Calculated properties

compound, case, theory, remark, result
gaseous Bi(NMe2)2, name: bis(dimethylamido)bismuth, G0W0@ωB97X-D3(BJ)//ωB97X-D3(BJ), not checked against measurements, "binding energy of occupied level 7 (counted from the highest, with levels of like energy grouped) 10.6 eV; binding energy of occupied level 8 (counted from the highest, with levels of like energy grouped) 11.0 eV; binding energy of occupied level 9 (counted from the highest, with levels of like energy grouped) 12.8 eV; binding energy of occupied level 10 (counted from the highest, with levels of like energy grouped) 13.6 eV; binding energy of occupied level 11 (counted from the highest, with levels of like energy grouped) 14.5 eV; binding energy of occupied level 12 (counted from the highest, with levels of like energy grouped) 14.6 eV"
NH2O⁻ attack on GeH3-H in water leading to Ge–H cleavage, "3 further explicit waters, etchant at 1 mol/L, direct path with no adduct", LC-ωPBE-D3(BJ)/SMD//B3LYP-D4, this method missed its lab check, "Gibbs energy of the reactant complex relative to the separated reactants (25 °C) 22.9 kJ/mol; Gibbs energy of the intermediate relative to the separated reactants (with the bond broken and a new group on the center, 25 °C) 121.0 kJ/mol; Gibbs energy of the second transition state relative to the separated reactants (H transfer, 25 °C) 124.9 kJ/mol; Gibbs energy of the product complex relative to the separated reactants (25 °C) 24.1 kJ/mol"